Calculations on Hf₃NbO₈ (I-42m) with DFT (r2SCAN) (remark: doubtful: the average over energy may be far from the value at the Fermi level itself, and can even change the other way) yield an electronic density of states near the Fermi level (within about 0.4 eV) of 0.332 states/eV per atom.